When the CdSTe (Te fraction 0.4375)–GaSb heterointerface, strained to GaSb (110) is calculated with HSE06+SOC, the hole barrier from the first layer into the second layer is -1.16 eV, the calculated band gap Eg of the first layer is 1.32 eV and the calculated band gap Eg of the second layer is 0.593 eV.
When a tetragonal TiAl(101)/orthorhombic KAuO2(011) stack is calculated with r2SCAN+rVV10, the smallest cross-interface atomic separation is 1.67 Å and the interface dipole potential is -0.269 eV.
We ran r2SCAN+rVV10 with HSE06 band edges on a film of cubic MgPd(100) on hexagonal CdS(11-20) (remark: this method failed a lab check: a barrier's change between two metals on one substrate) and found that its φBn is 0.356 eV and its φBp is 1.84 eV.
We ran r2SCAN+rVV10 with HSE06 band edges on monoclinic HfSe3(001) on a cubic Bi2Sn2O7(110) substrate and found that its hole barrier from the film into the substrate is 1.05 eV and its electron barrier from the substrate into the film is -1.63 eV.
We ran r2SCAN+rVV10 on a cubic LaS(100)/rhombohedral RbDyS2(0001) stack and found that its smallest cross-interface atomic separation is 3.48 Å and its interface dipole potential is 0.328 eV.
We ran r2SCAN+rVV10 with HSE06 band edges on tetragonal PtS(100) on a trigonal MgI2(0001) substrate and found that its hole barrier from the film into the substrate is 2.27 eV and its electron barrier from the substrate into the film is -0.298 eV.
When Pm-3m ScF3(110) on Fd-3m Si(100), fit 3 is calculated with r2SCAN+rVV10, the smallest cross-interface atomic separation is 1.68 Å and the interface dipole potential is 0.171 eV.
We ran r2SCAN+rVV10 with HSE06 band edges on rhombohedral CaPdF6(11-20) on a cubic BaSnO3(100) substrate and found that its hole barrier from the film into the substrate is -2.34 eV and its electron barrier from the substrate into the film is -0.490 eV.
When Sn(100) on ZrO2(110) (polar orthorhombic hafnia structure) is calculated with r2SCAN+rVV10, the interface spacing is 2.43 Å.
When a hexagonal Mg(0001)/tetragonal TaNi2(001) stack, coincidence cell 3 is calculated with r2SCAN+rVV10, the work per unit area to separate the interface into two free surfaces is 3.13 J/m^2, the smallest cross-interface atomic separation is 2.42 Å and the V_CPD is -1.35 eV.
We ran HSE06+SOC on AlP/AlP0.8125Sb0.1875 on AlP0.8125Sb0.1875(110) and found that its electron barrier from the first layer into the second layer is 0.0146 eV, its hole barrier from the first layer into the second layer is -0.522 eV, its calculated band gap Eg of the first layer is 2.11 eV and its calculated band gap Eg of the second layer is 1.60 eV.
When P-3m1 PtS2(0001) on P63mc ZnO(10-10) is calculated with r2SCAN+rVV10, the work per unit area to separate the interface into two free surfaces is 0.544 J/m^2, the smallest cross-interface atomic separation is 2.56 Å and the interface dipole potential is -0.516 eV.
We ran r2SCAN+rVV10 on P-3m1 BaMg2P2(10-11) on I4/mmm Ca4As2O(101) and found that its work per unit area to separate the interface into two free surfaces is 1.12 J/m^2, its smallest cross-interface atomic separation is 2.64 Å and its interface dipole potential is -0.0210 eV.
We ran r2SCAN+rVV10 on an orthorhombic OsP2(101)/cubic CsCl(100) stack and found that its work per unit area to separate the interface into two free surfaces is 0.672 J/m^2, its smallest cross-interface atomic separation is 2.50 Å and its interface dipole potential is 0.517 eV.
We ran G0W0 with spin-orbit coupling on CdMg2O3 [P-3m1] and found that its calculated band-gap energy is 4.34 eV.
We ran a dielectric-dependent hybrid+SOC on the Sr0.5Pb0.5SnO3–SrSnO3 heterointerface, strained to Ba0.5Ca0.5HfO3 (001) (remark: this method failed a lab check: barrier for electrons) and found that its electron barrier from the first layer into the second layer is -0.137 eV.
When a cubic Pt(111)/orthorhombic Ti6Ge5(110) stack is calculated with r2SCAN+rVV10, the work per unit area to separate the interface into two free surfaces is 4.82 J/m^2, the smallest cross-interface atomic separation is 2.33 Å and the V_CPD is 1.23 eV.
When Pd9TaSc2 [P4/mmm] is calculated with r2SCAN, the modulus of rigidity is 86 GPa and the tensile modulus is 223 GPa.
We ran r2SCAN+rVV10 with HSE06 band edges on orthorhombic Sc2Te3(001) on a tetragonal SnO2(100) substrate and found that its hole barrier from the film into the substrate is 3.62 eV and its electron barrier from the substrate into the film is 1.10 eV.
We ran r2SCAN+rVV10 on a cubic Ag(111)/orthorhombic SrH2(001) stack (remark: this method failed a lab check: work of separation) and found that its work per unit area to separate the interface into two free surfaces is 0.890 J/m^2.
We ran r2SCAN+rVV10 on a cubic CaTe(100)/trigonal SiO2(01-11) stack and found that its smallest cross-interface atomic separation is 2.11 Å.
When a cubic TiN(100)/cubic Li2AgSb(110) stack, coincidence cell 2 is calculated with r2SCAN+rVV10 (remark: this method failed a lab check: work of separation), the work per unit area to separate the interface into two free surfaces is 0.812 J/m^2.
When a cubic YNi2(111)/rhombohedral Cr2O3(0001) stack is calculated with r2SCAN+rVV10 (remark: this method failed a lab check: work of separation), the work per unit area to separate the interface into two free surfaces is 3.35 J/m^2.
When an orthorhombic CaZrO3(100)/tetragonal CuInSe2(110) stack, coincidence cell 2 is calculated with r2SCAN+rVV10, the work per unit area to separate the interface into two free surfaces is 1.10 J/m^2, the smallest cross-interface atomic separation is 2.00 Å and the interface dipole potential is -1.11 eV.
We ran r2SCAN+rVV10 on an orthorhombic Cu2ZnSiS4(110)/hexagonal AlN(10-10) stack and found that its work per unit area to separate the interface into two free surfaces is 0.932 J/m^2, its smallest cross-interface atomic separation is 1.88 Å and its interface dipole potential is 0.0349 eV.
When tetragonal BiOI(001) on a tetragonal SrWO4(001) substrate is calculated with r2SCAN+rVV10 with HSE06 band edges, the hole barrier from the film into the substrate is 1.21 eV and the electron barrier from the substrate into the film is -2.73 eV.
We ran r2SCAN+rVV10 with HSE06 band edges on a film of cubic AuZn(110) on tetragonal Ba2ZnN2(001) (remark: this method failed a lab check: a barrier's change between two metals on one substrate) and found that its φBn is 0.964 eV and its φBp is 0.220 eV.
We ran dielectric-dependent PBE0 on the GaN/Al0.7Ta0.3O1.8 interface (remark: a learned potential made the glass) and found that its calculated Eg of the dielectric is 6.64 eV.
When a cubic YSb(100)/cubic ZrO2(111) stack is calculated with r2SCAN+rVV10, the smallest cross-interface atomic separation is 2.27 Å and the interface dipole potential is 0.419 eV.
When a Be3Ti/ZrO2 gate stack is calculated with r2SCAN with HSE06 band edges (remark: a learned potential made the glass; doubtful), the φBp is 4.07 eV.
We ran r2SCAN+rVV10 with HSE06 band edges on F-43m CdS(110) on Cmcm Gd3NbO7(100) (remark: 4f levels left out) and found that its hole barrier from the film into the substrate is 0.753 eV and its electron barrier from the substrate into the film is -1.40 eV.
We ran r2SCAN+rVV10 on an orthorhombic Si2N2O(100)/cubic ZnTe(110) stack and found that its work per unit area to separate the interface into two free surfaces is 0.905 J/m^2, its smallest cross-interface atomic separation is 1.84 Å and its interface dipole potential is 0.749 eV.